Simulation summary

formula  space group  method  remark  formation energy referenced to the I-4 phases of HgIn2Se4 and HgGa2Se4 [meV per atom]
HgInGaSe4  C2  PBE  doubtful: it includes the strain energy of another functional's geometry  -2.778